Formula; Space group; Case; Theory; Remark; Surface energy γ [J/m2]
Sr2Ga3; Fdd2; (100) surface, 15.6 Å film; SG4; doubtful: it includes the strain energy of another functional's geometry; 0.8
Nb2Sn3; Cmce; (010) surface, 10.1 Å film; HSE03; doubtful: it includes the strain energy of another functional's geometry; 1.1
(100)-oriented CaHf₂Ir₂ surface; I4/mmm; 4.4 Å thick film; PET-OMat-S (machine-learned potential); -; 1.3
(001)-oriented Sr₂Pd surface; Pnma; 14.5 Å thick film; r2SCAN meta-GGA; -; 0.4
FePt5Zn4; P4/mmm; (110) surface, 6.0 Å film; HSE06 hybrid DFT; doubtful: it includes the strain energy of another functional's geometry; 1.7
Zr3TiMo2N6; C2/m; (110) surface, 8.9 Å film; HSE06 hybrid DFT; doubtful: it includes the strain energy of another functional's geometry; 1.4
Ca3Bi2Sb; P63/mcm; (10-10) surface, 14.3 Å film; SCAN+rVV10; doubtful: it includes the strain energy of another functional's geometry; 0.7
(112̄0)-oriented CaAl2Si2-type BaMg₂As₂ surface; -; 8.9 Å thick film; r2SCAN+rVV10; -; 0.9